Simulation summary

At the DFT (r2SCAN) level, the recoil ejection of OH from the surface of hydroxylated monoclinic HfO2(001), with 7.6 bridging OH per nm² (kick along the outward normal to the group OH as a whole, which has 2 O-Hf bonds to the surface and whose O lies 0.51 Å below the highest atom, 1.06 nm² cell at 0 K) shows a mean length of its O-Hf bonds to the surface (before the kick) of 2.16 Å, a O-H bond length within the group (before the kick) of 0.96 Å, an initial net Bader charge of the group of -0.67 e, an initial Bader charge of the O recoil atom of -1.33 e and a pre-recoil average Bader net charge of the hafnium atoms bonded to it of 2.61 e.